DFT results

We ran HSE on the (010) surface of Au2Ag6Sb [Immm] (17.4 Å film) and found that its E_vac − EF is 3.97 eV.